Computed values

Compound; Space group; Case; Functional; Remark; Work function [eV]
CuInSn; P4₂/mmc; (101)-oriented surface, 10.9 Å thin film; r2SCAN+SOC; -; 4.29
CaMgGe; Pnma; (100)-oriented surface, 18.5 Å thin film; PBEsol; doubtful; 2.17